First-principles data

According to LAK with a full core hole on r2SCAN geometries, an O atom (neighbours Zn at 1.90 Å (which has 3 O), Zn at 2.00 Å (4 O), In at 2.17 Å (5 O); 2.03 Å from the defect) at an O vacancy (charge +2; the missing O was bonded to 1 In and 3 Zn; nearest metals Zn at 2.2 Å, In at 2.2 Å, Zn at 2.4 Å, Zn at 2.5 Å and Zn at 3.3 Å) in amorphous InGaZnO4 (1 eV broadening, energy scale calibrated to ZnO's measured peak) (remark: not checked against measurements; a learned potential made the glass) has an absolute height of the 1st of 3 peaks in the oxygen K-edge absorption spectrum of 1.23 Mb, an absolute height of the 2nd of 3 peaks in the oxygen K-edge absorption spectrum of 0.69 Mb and an O K-edge XANES peak cross-section (peak 3 of 3) of 0.37 Mb.

According to transition-state theory on optB88-vdW//r2SCAN+rVV10, the reaction O-H* + Hf(MeCp)2Me2 → O-Hf(MeCp)2Me* + CH4 (Hf(MeCp)2Me2 = dimethylbis(methylcyclopentadienyl)hafnium) on SiOCH model surface of methylated a-SiO2 (2.8 Si-CH3/nm², 1.4 OH/nm²) (1.45 nm² supercell, gas pressure 10 Pa) (remark: not checked against measurements; one patch of a glass that a learned potential made; the slab may have a lower form) has an Arrhenius-form activation energy for release of the gaseous product from the surface at 250 °C of 0.11 eV and a decadic logarithm of the rate constant for release of the gaseous product from the surface in s⁻¹ at 250 °C of 11.9.

According to scalar-relativistic r2SCAN, the isolated neutral Cr–Mn diatomic system (most stable electronic state found, E = 0 for the dissociated atoms) (remark: not checked against measurements) has an interatomic potential energy U(r) at r = 1.8 Å of 0.492 eV, an interatomic potential energy U(r) at r = 2 Å of -0.179 eV and an interatomic potential energy U(r) at r = 2.2 Å of -0.567 eV.

According to ωB97M-V//ωB97X-D3(BJ), the gas-phase dissociative ionization e⁻ + MoCl2(CO)2 → MoCl2(CO)⁺ + CO + 2 e⁻ (remark: not checked against measurements) has a thermochemical threshold E_th(0 K) of 9.73 eV.

According to RPBE on r2SCAN geometries, Mn diffusion via vacancies in HfN (No. 225) (occupying the N lattice site, associated with a missing N atom) (remark: not checked against measurements) has a solute–vacancy binding enthalpy at 0 K (positive when the pair is bound) of 0.09 eV.

According to r2SCAN, an In atom (neighbours O at 2.15, 2.17, 2.21, 2.30, 2.42, 2.46 and 2.58 Å; nearest metal In at 3.08 Å; 4.04 Å from the defect) at an O vacancy (charge +1; the missing O was bonded to 4 In; nearest metals In at 1.9 Å, In at 2.1 Å, In at 2.3 Å, In at 2.5 Å and Ga at 3.4 Å) in amorphous indium gallium oxide with an atomic In:Ga ratio of 2:1 (remark: not checked against measurements; a learned potential made the glass; it may ionize in a larger cell; this method's Ga and In couplings were 30 to 70% too small in two measured radicals; the isotropic part lacks core polarization; this form is never the stable one in HSE06) has an isotropic hyperfine constant A_iso of ¹¹⁵In of 184 MHz, a principal ¹¹⁵In hyperfine coupling constant of least magnitude of 183 MHz, an intermediate-magnitude principal value of the ¹¹⁵In hyperfine tensor of 184 MHz and a ¹¹⁵In A-tensor principal value (largest by absolute value) of 184 MHz.

At the optB88-vdW//rev-vdW-DF2 level, AlF2* dissociation to AlF* + F* at the (211) surface of rhodium (remark: this method puts whole depositions too far uphill) shows a reaction energy for separately adsorbed reactants and products of 0.36 eV.

At the r2SCAN on r2SCAN+rVV10 geometries level, an unsupported 6-cation-layer ZrO2 (110) slab cleaved from the tetragonal P42/nmc phase (2 adsorbed HF per face per 26 Å² surface unit cell, indices based on a 3.6 × 3.6 × 5.2 Å unit cell) (remark: not checked against measurements) shows a specific surface energy (mean of both faces, relative to the crystal and free HF at 0 K) of -1.08 J/m^2, a formation energy relative to monoclinic P21/c bulk and gas-phase HF at 0 K of -218.0 meV per cation, a bulk energy difference ΔE, parent phase minus monoclinic (P21/c) phase of 79.8 meV per cation and an energy of adsorption on the initially bare film, per HF (negative when energetically favoured) of -2.441 eV.

According to rev-vdW-DF2, the SiH3CH3* → CH3* + SiH3* step on the Si-terminated ZrSi2(021) slab (bulk axes ordered c < a < b) (remark: this method missed its lab check) has a transition-state energy relative to the adsorbed reactant of 1.01 eV and an E_TS − E(gas-phase reactant) of 0.54 eV.

According to r2SCAN on r2SCAN+rVV10 geometries, the reaction Ta-O + NH3 → Ta-NH2 + H-O of one molecule with one Ta-O bond in Ta2O5 in the amorphous state (single typical site: bond length 2.07 Å, Ta under attack with 6 O neighbors, departing O with 3 Ta neighbors and angles to the bond of 106° and 106°) (remark: barely checked against measurements; a learned potential made the glass; other bonds change too; probably about 0.2 eV too low, to judge by coupled cluster on molecules; the search is unsure in glasses with a metal; includes the molecule's move from another atom, where it may react more easily; the attacked bond doesn't fully break; a higher saddle may lie on the way) has an E_a (from the molecule's lowest state next to the bond) of 1.31 eV.

At the rev-vdW-DF2 level, the surface reaction MoI_ad → Mo_ad + I_ad on Si/Mo(110) (Si precoverage 14.3 atoms nm⁻²) (1.12 nm² of surface per periodic cell) (remark: this method missed its lab check on clean surfaces' barriers; the surface itself rearranges; the layer rearranges into a higher form than its reference, and a lower one may exist; the top lies below the separated reactants or products) shows a reverse activation energy relative to the separately adsorbed products of -0.12 eV and a ΔE_TS relative to the clean surface (gas-phase reference for both) of 0.02 eV.

According to r2SCAN-D4//ωB97X-D3(BJ), gaseous Co(MeCp)(CO) (name: carbonyl(methylcyclopentadienyl)cobalt) has a first vertical ionization energy of 7.42 eV.

At the r2SCAN+rVV10 level, MeOH adsorbed on diamond(100)-(2×1), with one H on each dimer atom (coverage 0.99 per nm², intact) shows a minimum nonbonded H(ads)···H(surf) distance of 2.08 angstrom, a largest-magnitude change in O-H bond length on adsorption (signed) of 0.002 angstrom, a largest-magnitude change in C-H bond length on adsorption (signed) of 0.001 angstrom and a largest-magnitude change in C-O bond length on adsorption (signed) of 0.000 angstrom.

According to transition-state theory on r2SCAN+rVV10, MoF6 adsorbed on a full inhibitor layer of ethanol (bound by EtOH + OH* → C2H5O* + H2O; 5.4 per nm²), less one molecule per cell, on amorphous Al2O3 film surface with an areal OH density of 7.2/nm² (cell footprint 1.11 nm²) (remark: not checked against measurements; one patch of a glass that a learned potential made; the slab has a lower form; with estimated vibrations) has an Arrhenius activation energy for molecular desorption (400 °C) of 0.76 eV, a log10(ν_des / s⁻¹) for desorption of the intact molecule at 400 °C of 18.3, a log10 of the molecular desorption rate constant in s⁻¹ at 250 °C of 10.9 and a log10 of the molecular desorption rate constant in s⁻¹ at 400 °C of 12.6.

According to r2SCAN+rVV10, the band of the Si-N stretch of NH bonded to two Si (mixed with the rock of NH2 bonded to Si; bend of NH bonded to two Si; one mode per cell) on amorphous Si3N4 with 4.3 NH2 and 4.3 NH per nm² (1.2 nm² cell) (remark: such values missed their lab check in r2SCAN+rVV10; one small patch, and a learned potential made the glass; less sure, as it couples to atoms that were held) has an ω_harm of 899 1/cm.

At the ωB97M-V/SMD//B3LYP-D4 level, the reaction of the SiO2 model cluster Si(OH)3-OSi(OH)3 with two molecules of HF in water that breaks the Si–O bond (1 M pre-complexed etchant, +3 explicit H2O, associative route) (remark: this method missed its lab check) shows a ΔE_el(separated reactants → reactant complex) of -56.1 kJ/mol, a ΔE_elec of TS1 (Si-F formation) vs. separated reactants of -32.3 kJ/mol, a ΔE_el(separated reactants → intermediate adduct) of -49.9 kJ/mol, an E_el(TS2, Si–O breaking and 2 H transfers) − E_el(separated reactants) of -37.8 kJ/mol and an electronic energy change from the isolated reactants to the product complex of -68.8 kJ/mol.

At the PBEsol level, HfIr3B4 (No. 176) (DFT-r2SCAN optimised crystal structure) shows a Fermi velocity averaged over the Fermi surface of 3.67 ×10⁵ m/s.

According to HSE06 on r2SCAN geometries, a Ga atom (neighbours O at 1.82, 1.88 and 1.90 Å; H at 1.55 Å; nearest metal Ga at 2.96 Å; 1.55 Å from the defect) at an O vacancy holding one H (charge 0; as H on metal; the missing O was bonded to 3 Ga; nearest metals Ga at 1.7 Å, Ga at 1.8 Å, Ga at 2.0 Å, Ga at 3.2 Å and Ga at 3.5 Å) in amorphous Ga-Zn oxide (Ga:Zn = 5:1) (remark: not checked against measurements; a learned potential made the glass; this method's Ga and In couplings were 30 to 70% too small in two measured radicals; the isotropic part lacks core polarization; this form is never the stable one in HSE06) has an a_iso for ⁶⁹Ga of 137 MHz, a smallest-magnitude principal component of the ⁶⁹Ga HFC tensor of 120 MHz, an intermediate-magnitude principal value of the ⁶⁹Ga hyperfine tensor of 124 MHz and a largest-magnitude principal value of the ⁶⁹Ga hyperfine tensor of 168 MHz.

According to DD-PBE0, a substitutional fluorine impurity (F_O) in an amorphous oxide of In and Ga in the atomic ratio 1:2 (O position with first-shell Ga at 1.86, 1.87, 2.06 Å in the undefected host, E_F at the CB minimum, (1/2)F2 and (1/2)O2 as energy references) (remark: a learned potential made the glass; not checked against measurements; one site in one model; includes a lasting rearrangement of the glass) has a defect formation energy, q = -1 of 0.81 eV.

According to r2SCAN, an O atom (bonded to 2 Ga and 1 Zn at 1.83 to 1.98 Å) (the higher in coupling of 2 such) in amorphous gallium zinc oxide with an atomic Ga:Zn ratio of 1:1 (pristine, quenched model 1) (remark: such values missed their lab check; a learned potential made the glass) has a ¹⁷O quadrupole coupling constant (C_Q) of 5.75 MHz and an EFG asymmetry parameter η of 0.54.

At the HSE06 level, interstitial H near the interface of Si3N4 on Si(001) (0.3 Å into the Si from interface 2, bonded to 1 N at charge +1, bonded to 1 Si at charge -1) (remark: one site in one model; this method missed its lab check; includes rebonding) shows an offset ΔQ of the potential energy minima in the configuration coordinate diagram, +1/-1 of 7.5 amu^½ Å.

At the scalar-relativistic CCSD(T) level, the isolated neutral Br–Pd diatomic system (lowest electronic state found, classical scattering, repulsive part of the potential, vs. center-of-mass energy) (remark: not checked against measurements; less sure, as one determinant describes the pair poorly) shows a transport cross-section σ_tr at E = 3000 eV of 0.863 Å².

According to r2SCAN+rVV10, a free-standing (100) film of 6 cation layers cut from non-polar orthorhombic (Pbcn) HfO2 (indexed on a 4.9 × 5.7 × 5.2 Å cell, at -3% biaxial strain, bare) (remark: this method missed its lab check; the film left that phase as it relaxed, and what it became depends on the search) has a percent change in the distance between cation planes 1 and 2 with respect to the bulk (counting inward from each surface and averaging the two) of -12.4 %, a percent change in the distance between cation planes 2 and 3 with respect to the bulk (counting inward from each surface and averaging the two) of 9.6 % and a percent change in the distance between cation planes 3 and 4 with respect to the bulk (counting inward from each surface and averaging the two) of -10.8 %.

At the rev-vdW-DF2 with spin-orbit coupling level, a 3-layer stack of WSe2 in AbA CaC AbA stacking (sites lettered from the bottom, anions in capitals, doped by two symmetric gates, carriers at 300 K, atoms held fixed) (remark: not checked against measurements) shows a proportion of carriers residing in layer 1 from the bottom for a total sheet hole density of 3×10¹³ cm⁻² of 0.41, a proportion of carriers residing in layer 2 from the bottom for a total sheet hole density of 3×10¹³ cm⁻² of 0.17, a proportion of carriers residing in layer 3 from the bottom for a total sheet hole density of 3×10¹³ cm⁻² of 0.41, a proportion of carriers residing in layer 1 from the bottom for a total sheet hole density of 1×10¹³ cm⁻² of 0.41, a proportion of carriers residing in layer 2 from the bottom for a total sheet hole density of 1×10¹³ cm⁻² of 0.18 and a proportion of carriers residing in layer 3 from the bottom for a total sheet hole density of 1×10¹³ cm⁻² of 0.41.